Computed values

Task: estimate the SevenNet-l3i5 (machine-learned potential) result for LaAgO₃ (space group Ama2) (remark: without LO-TO splitting).
Answer: highest optical phonon frequency at Γ 557 cm⁻¹

Task: estimate the HSE06 result for GaBP2 (space group P-4m2) (+1% uniaxial strain along [001]).
Answer: calculated minimum direct energy gap 1.554 eV

Task: estimate the MACE-MPA-0 (machine-learned potential) result for HfPt₂Au (space group P4/mmm).
Answer: incompressibility 220 GPa

Q: What does SOGGA11 give for CaAgGaSe₂S (space group P1)?
A: The direction-averaged hole mass mh (harmonic mean) is 1.168 m_e.

Task: estimate the PET-OMAD-S (machine-learned potential) result for Cu3SbS4 (space group P-43m).
Answer: incompressibility 77 GPa

Task: estimate the r2SCAN result for MgTaCo₂ (space group P4/mmm) (+1.6% biaxial strain parallel to (001)).
Answer: min. optical phonon freq. at Γ (imag. as negative) 146.3 cm⁻¹

Task: estimate the HSE06+D3 result for 2H-tungsten diselenide.
Answer: min. optical phonon freq. at Γ (imag. as negative) 20.77 cm⁻¹

Q: What does HSE06 give for half-Heusler HfIrAs (space group F-43m)?
A: The calculated E_gap is 0.38 eV.

Q: What does HSE06 give for Li₄CuNBrCl (space group Imm2)?
A: The density ρ is 2.785 g/cm³, the average distance from each atom to its closest neighbor is 2.095 Å, the lattice constant a is 3.678 Å, the b-axis lattice constant is 6.096 Å, the unit-cell edge length c is 11.74 Å and the average distance from Br to its 6 nearest neighbors is 2.646 Å.

Q: What does PET-OMat-S (machine-learned potential) give for Ti2IrNi3 (space group R-3m)?
A: The elastic constant C44 is 97.72 GPa, the Voigt-Reuss-Hill Poisson ratio ν_VRH is 0.299, the polycrystalline longitudinal sound velocity is 5.871 km/s, the shear sound speed (polycrystalline) is 3.142 km/s and the θD^el is 440.9 K.

Q: What does PET-OMAD-S (machine-learned potential) give for LaRu₂SiAs (space group I4mm)?
A: The incompressibility is 130 GPa.

Q: What does HSE06 give for Zr₃BN (space group R32) (using the Zr₃CN cell parameters)?
A: The calculated E_gap is 0.00 eV.